At the N12 level, Ca2AuP (space group R3m) (remark: doubtful) shows a reciprocal of the direction-averaged inverse hole effective mass of 1.217 m_0. At the GGA-PBEsol level, MgZn4O5 (space group Immm) shows a V/N of 9.6 Å³ per atom. At the MACE-MPA-0 (machine-learned potential) level, Ru3Co3Ni intermetallic (space group I4mm, #107) shows a lowest ω_opt(Γ) (< 0 if imaginary) of 82.34 1/cm. According to r²SCAN, CaMgAuSi2 (calcium magnesium gold silicide) (space group I-4m2, #119) has a calculated Eg of 0.00 eV. According to LDA, Mg4CsSbAs2 (space group P4/mmm, #123) has a reciprocal of the direction-averaged inverse hole effective mass of 0.456 m_0. At the r²SCAN level, Y5Se7 (space group C2/m) (on the lattice of Y5S7) shows an average DOS within approximately ±0.4 eV of the Fermi level of 0.190 states/eV per atom. According to RPA@r2SCAN, CrCo intermetallic (space group R-3m, #166) has an energy relative to the P4/mmm phase of 88.73 meV atom⁻¹. At the HSE level, Hf2TiCrN4 (hafnium titanium chromium nitride) (space group Pmm2, #25) ((100) in-plane biaxial strain of +1.6%) shows a highest spin moment of any atom of 3.106 μB.